Calculated properties

With scalar-relativistic r2SCAN, we obtain for a neutral Li atom interacting with a neutral Ga atom in vacuum (spin treatment: unrestricted, state: lowest found) a net number of unpaired electrons at 2.2 Å of 2.

With scalar-relativistic MP2, we obtain for a neutral V atom interacting with a neutral Ge atom in vacuum (spin treatment: unrestricted, state: lowest found) (remark: unlike r2SCAN's) a net number of unpaired electrons at 1 Å of 3, a net number of unpaired electrons at 1.1 Å of 1, a net number of unpaired electrons at 1.5 Å of 1 and a net number of unpaired electrons at 1.8 Å of 1.

With scalar-relativistic MP2, we obtain for a neutral Ne atom interacting with a neutral Na atom in vacuum (spin treatment: unrestricted, state: lowest found) (remark: unlike r2SCAN's) a net number of unpaired electrons at 0.1 Å of 1 and a net number of unpaired electrons at 0.5 Å of 1.

With scalar-relativistic r2SCAN, we obtain for a neutral S atom interacting with a neutral V atom in vacuum (spin treatment: unrestricted, state: lowest found) a net number of unpaired electrons at 1.3 Å of 3, a net number of unpaired electrons at 1.4 Å of 3, a net number of unpaired electrons at 1.5 Å of 3, a net number of unpaired electrons at 1.6 Å of 3 and a net number of unpaired electrons at 1.8 Å of 3.